DFT results

Calculations on the (101) surface of Ta3P (space group I-4) with r2SCAN meta-GGA yield a γ_surf of 2.54 J/m².
With r2SCAN meta-GGA, we obtain for the (111) surface of ZnIn2SnO6 (space group Ibca) a γ_surf of 1.01 J/m².
With r2SCAN meta-GGA, we obtain for CsRb2LuNb2O8(01-11) (space group P-3m1) a γ_surf of 0.45 J/m².
With DFT (PBEsol), we obtain for LaErIr2(103) (space group P4/mmm) a γ_surf of 1.35 J/m².
Calculations on L10 CoNi(001) with r2SCAN meta-GGA yield a γ_surf of 2.66 J/m².
With r2SCAN meta-GGA, we obtain for ThHf6ZrO16(101) (space group P-42m) a γ_surf of 1.27 J/m².
Calculations on Na3CuTa2Sb2O12(100) (space group P42/n) with r2SCAN meta-GGA (remark: may be polar) yield a γ_surf of 1.21 J/m².
Calculations on rock salt hafnium nitride(100) (space group Fm-3m) with r2SCAN meta-GGA yield a γ_surf of 1.67 J/m².
With r2SCAN meta-GGA, we obtain for HoCoNi2Be2(110) (space group Cmmm) a γ_surf of 2.19 J/m².
Calculations on CuInTiTe3(100) (space group P21/m) with r2SCAN meta-GGA (remark: perhaps lowered by a distortion) yield a γ_surf of 0.17 J/m².
With r2SCAN meta-GGA, we obtain for the (221) surface of B2 YRh (space group Pm-3m) a γ_surf of 1.52 J/m².
Calculations on the (211) surface of Th6In2O (space group Fm-3m) with r2SCAN meta-GGA yield a γ_surf of 1.04 J/m².